Simulation summary

PBE+D3(BJ) gives the Zn3S2Se(11-20) surface in #156 (7.7 Å film) (remark: doubtful: it includes the strain energy of another functional's geometry) a surface formation energy of 0.6 J/m^2.

PBEsol predicts that HfSi2N4 in #160 has a volume of 10 Å3/atom.

PET-OMAD-S (machine-learned potential) predicts that the Ta3Ga2(100) surface in #127 (13.7 Å film) has a surface formation energy of 2.8 J/m^2.

WC gives the (11-20) surface of CuPt-ordered In2SbAs in R3m (8.9 Å film) a valence band maximum below the vacuum level of 4.7 eV.

r²SCAN gives a sheet of SnPtSe3S (remark: doubtful) an electron affinity (EA) of 4.7 eV.

PBE predicts that the (001) surface of B20 NiSi in P213 (4.5 Å film) has an average nearest-neighbor distance of 2.300 angstrom, a distance between the top and bottom atomic planes of the slab of 2.857 angstrom and a minimum atomic pair distance r_min of 2.283 angstrom.

r²SCAN gives v(Al)[0] in Al4Ni3Co in #229 (32-atom cell) a DOS within ~0.4 eV of E_F of 0.355 states/eV per atom, a spin polarization near E_F of 0.23 % and a maximum atom-resolved spin moment of 1.202 Bohr magnetons.

HSE06 predicts that the rock-salt tin telluride(001) surface in #225 (9.4 Å film) has a calculated min. direct gap of 0.583 eV. In the lab, bulk SnTe (NaCl type, Fm-3m) shows a band gap of 0.3 eV.

PBE predicts that the ordered Hf0.5Zr0.5O2(010) surface in #59 (7.2 Å film) has an average nearest-neighbor distance of 2.018 angstrom, a distance between the top and bottom atomic planes of the slab of 5.689 angstrom and a minimum atomic pair distance r_min of 1.993 angstrom.

LDA predicts that the (010) face of Ta2O5 (tantalum pentoxide) in #59 (13.1 Å film) has an electron affinity (EA) of 4.9 eV. Experimentally, Ta2O5 (phase not stated) has an electron affinity of 3.2 eV.

r²SCAN gives the C49 hafnium disilicide(110) surface in #63 (10.7 Å film) a DOS within ~0.2 eV of E_F of 0.320 states/eV per atom.

PBE predicts that Zn(Ga) in ordered In0.5Ga0.25Al0.25N in #82 (1 in 4) has a substitutional energy of 2.4 eV.